In₆WO₁₂ (space group R3̄, rhombohedral), (213̄1) surface plane
functional: DFT-PBEsol
remark: perhaps lowered by a distortion
specific surface energy: 0.89 J m⁻²

Hg₃ZnS₄ (space group I4̄2m, tetragonal)
functional: r²SCAN+rVV10
formation enthalpy: -0.39 eV atom⁻¹